Simulation summary

| Compound | Symmetry | Case | Functional | Remark | Net spin on all the B atoms [electrons] | Net spin on all the N atoms [electrons] |
|---|---|---|---|---|---|---|
| BN | F-43m | B on N's site, charge +3, spin 1/2, about C1 symmetry | hybrid DFT (HSE06) | this charge is never the stable one | 0.74 | 0.26 |